Calculated properties

rev-vdW-DF2 run on a 4-atom Bi cluster on monolayer WSe2, unreacted with the surface (remark: the same calculation in r2SCAN+rVV10 missed its lab check) finished: energy of the heaped or upright form less the flat-lying form = -1.66 eV